Computed values

Calculations on ordered FeS$_{0.5}$Se$_{0.5}$ in P4mm, No. 99 with rev-vdW-DF2 yield a volume per atom of 17 Å^3/atom.

With r2SCAN+D3(BJ)-ATM, we obtain for N$_5$Sc$_3$Y$_2$(110) surface in I4/mmm, No. 139 (7.1 Å thick film) a computed lowest direct bandgap of 0.604 eV.

Calculations on GeSi$_3$TaTi$_3$ in Pmm2, No. 25 with r2SCAN yield a DOS within ~0.4 eV of E$_F$ of 0.525 states/eV per atom.

Calculations on $\mathrm{Sn_{In}}$ in ordered In$_{0.5}$Ga$_{0.5}$N in R3m, No. 160 (1/7 substitution) with PBE (remark: doubtful: it includes the strain energy of another functional's geometry) yield a substitutional energy of 0.6 eV.